First-principles data

* Sr7Mn7O20 (P2/m): r²SCAN+U energy above the convex hull 23 meV atom⁻¹, ρ_calc 5.61 g/cc
* YBiO2I2 (P4mm): r²SCAN shifted to the HSE06 gap+SOC RI (long-wavelength limit) 2.47, high-frequency dielectric constant 6.09, refractive index n (λ = 589 nm) 2.69, Δn(λ → ∞) 0.188, 589 nm birefringence 0.271, E_onset (direct absorption, α = 1/μm) 2.42 eV